Calculations on chalcopyrite SnCdP₂ (I4̄2d) with HSE06 yield a volume per atom of 25.5 Å^3/atom.

Calculations on ordered CsBr₀.₅Cl₂.₅ (R3̄m) with HSE06 yield a volume per atom of 34.8 Å^3/atom.